First-principles data

| Compound | Space group | System | Method | Result |
|---|---|---|---|---|
| Sr2ZrRuO6 (strontium zirconium ruthenium oxide) | Pmna, #53 | - | GGA-PBE | density 5.782 g/cc; mean nearest-neighbour distance 2.134 Å; cell length a 5.723 Å; b lattice parameter 8.077 Å; length of lattice vector c 5.760 Å; average of the 6 shortest interatomic distances from the Ru site 2.037 Å |
| YSc2N3 (yttrium scandium nitride) | P-3m1, #164 | biaxially strained by -2% in the (10-10) plane | GGA-PBEsol | calculated bandgap 0.0 eV |